SG4 run on ordered W1.5Mo3.5Ta (#71) finished: density of states within about 0.4 eV of the Fermi energy = 0.486 states/eV per atom, WMo3–WTa3 mixing energy (Fm-3m endmembers as reference) = -85.22 meV atom⁻¹
r²SCAN+SOC run on Ta6CN2 (#162) finished: V/N = 13.4 A^3/atom
DFT (r2SCAN) run on ordered SrRu2GeAs0.5P0.5 (#38), under biaxial strain of -1% in the (100) plane finished: V/N = 18.6 A^3/atom
DFT-PBEsol run on MnFe2Al3 (#65) finished: net magnetic moment μ = 0.71 μB/atom
DFT-PBEsol run on ordered Cd0.25Zn0.75Te0.25S0.25Se0.5 (#38) finished: arithmetic mean of the Voigt and Reuss shear moduli = 22.37 GPa, VRH Young's modulus = 59.32 GPa, highest Γ-point phonon frequency of the simulation cell = 262.1 cm-1, CdZn3S2Se2–CdZn3Te2Se2 mixing energy (Amm2 endmembers as reference) = 51.38 meV atom⁻¹, Voigt-Reuss-Hill Poisson ratio ν_VRH = 0.326, polycrystalline longitudinal sound velocity = 4.022 km/s
HSE06+D3(BJ) run on Hf2ZrS2Se4 (#12) finished: lowest optical-branch frequency at the BZ center (negative for an imaginary mode) = 59.81 cm-1
hybrid DFT (HSE06) run on ordered PbZnS1.5Se0.5 (#166) finished: calculated bandgap = 0.30 eV
DFT (r2SCAN) run on GaAlSSe2 (Cc), -4.5% biaxial strain in the (001) plane finished: lowest optical-branch frequency at the BZ center (negative for an imaginary mode) = 65.98 cm-1
BLYP run on CaZnGa2Al (#119), under biaxial strain of -1.5% in the (001) plane finished: density of states within about 0.2 eV of the Fermi energy = 0.222 states/eV per atom, ΔE vs. the undeformed cell = 3.252 meV atom⁻¹, mean in-plane stress (negative in compression) = -1.625 GPa
PET-MAD-S 1.6 (machine-learned potential) run on BaScCuSe3 (Cmcm) finished: bulk elastic modulus = 52 GPa
DFT-PBEsol run on Ac2O3 (#164), under 4 GPa finished: lowest optical-branch frequency at the BZ center (negative for an imaginary mode) = 84.89 cm-1
hybrid DFT (HSE06) run on MoAl4 (#87), using the CoAl4 cell parameters finished: calculated bandgap = 0.00 eV
DFT (r2SCAN) run on Sc2HfTe4 (#65) finished: E_f = -1.22 eV atom⁻¹
MACE-MPA-0 (machine-learned potential) run on Sr2CuO2F2 (#139) finished: lowest optical-branch frequency at the BZ center (negative for an imaginary mode) = 112.1 cm-1
mBJ run on ordered ZnSn0.5Si0.5As2 (#121), under biaxial strain of -1.6% in the (001) plane finished: calculated smallest direct gap = 0.760 eV
vdW-DF-cx run on MnPtO3 (R-3) finished: largest local magnetic moment (spin contribution) = 4.244 μ_B